- Cu1 Se1 (space group Cmcm, orthorhombic), (001) slab: r²SCAN adsorption energy E_ads of H at the r2SCAN level -0.06 eV, CO adsorption energy (r2SCAN) -0.53 eV, ΔE(H*) − ΔE(CO*) computed with r2SCAN 0.46 eV
- B10 Ni9 Pd2 (space group Pm-3m, cubic), (100) slab: r²SCAN adsorption energy E_ads of H at the r2SCAN level -0.55 eV, adsorption energy E_ads of S at the r2SCAN level -2.47 eV, r²SCAN adsorption energy difference ΔE_H* − ΔE_S* 1.93 eV
- Ni1 Pd4 (space group I4/mmm, tetragonal), (105) slab: r²SCAN adsorption energy E_ads of H at the r2SCAN level -0.52 eV, adsorption energy E_ads of O at the r2SCAN level 0.55 eV, r²SCAN adsorption energy difference ΔE_H* − ΔE_O* -1.07 eV
- Ga1 N2 Zr3 (space group P6_3/mmc, hexagonal), (10-10) slab: r²SCAN adsorption energy E_ads of H at the r2SCAN level -0.86 eV
- Be1 Cu18 O1 (space group R3m, rhombohedral), (0001) slab: r²SCAN adsorption energy E_ads of H at the r2SCAN level -0.32 eV, adsorption energy E_ads of Cl at the r2SCAN level -1.22 eV, r²SCAN adsorption energy difference ΔE_H* − ΔE_Cl* 0.90 eV
- Al3 Fe1 Mn2 (space group P4/mmm, tetragonal), (001) slab: r²SCAN adsorption energy E_ads of H at the r2SCAN level -0.55 eV
- Li7 N16 Ta11 (space group P2/c, monoclinic), (100) slab: r²SCAN adsorption energy E_ads of H at the r2SCAN level 0.05 eV
- Au3 Ir10 Ni5 (space group P-3m1, trigonal), (0001) slab: r²SCAN adsorption energy E_ads of H at the r2SCAN level 0.39 eV, adsorption energy E_ads of O at the r2SCAN level 3.11 eV, r²SCAN adsorption energy difference ΔE_H* − ΔE_O* -2.72 eV
- B1 C1 Mo2 (space group Cmcm, orthorhombic), (010) slab: r²SCAN adsorption energy E_ads of H at the r2SCAN level -0.42 eV, CH3 adsorption energy (r2SCAN) 0.35 eV, ΔE(H*) − ΔE(CH3*) computed with r2SCAN -0.77 eV
- δ-NiIn (space group Pm-3m), (110) surface: r²SCAN adsorption energy E_ads of H at the r2SCAN level -0.30 eV, adsorption energy E_ads of S at the r2SCAN level -1.39 eV, r²SCAN adsorption energy difference ΔE_H* − ΔE_S* 1.08 eV
- B3 In2 Ir6 Pb1 (space group P-62m, hexagonal), (0001) slab, slab: large: r²SCAN adsorption energy E_ads of H at the r2SCAN level -0.44 eV, adsorption energy E_ads of S at the r2SCAN level -1.78 eV, r²SCAN adsorption energy difference ΔE_H* − ΔE_S* 1.35 eV
- Au6 Cd1 Pd1 (space group I4/mmm, tetragonal), (114) slab, slab: large: r²SCAN adsorption energy E_ads of H at the r2SCAN level -0.11 eV, adsorption energy E_ads of O at the r2SCAN level 1.87 eV, r²SCAN adsorption energy difference ΔE_H* − ΔE_O* -1.98 eV
- Pt3 W1 (space group P-6m2, hexagonal), (0001) slab, slab: large: r²SCAN adsorption energy E_ads of H at the r2SCAN level -0.55 eV, OH adsorption energy (r2SCAN) 0.49 eV, ΔE(H*) − ΔE(OH*) computed with r2SCAN -1.04 eV
- Al1 Ge2 Ir1 Ni1 (space group P4mm, tetragonal), (001) slab, slab: large: r²SCAN adsorption energy E_ads of H at the r2SCAN level -0.21 eV
- B4 C4 Li1 Th1 (space group P4/mnc, tetragonal), (001) slab: r²SCAN adsorption energy E_ads of H at the r2SCAN level -1.03 eV, CH3 adsorption energy (r2SCAN) -0.62 eV, ΔE(H*) − ΔE(CH3*) computed with r2SCAN -0.41 eV
- Ir1 Ni40 Te32 (space group Pm, monoclinic), (001) slab, slab: large: r²SCAN adsorption energy E_ads of H at the r2SCAN level -0.44 eV, adsorption energy E_ads of S at the r2SCAN level 0.36 eV, r²SCAN adsorption energy difference ΔE_H* − ΔE_S* -0.80 eV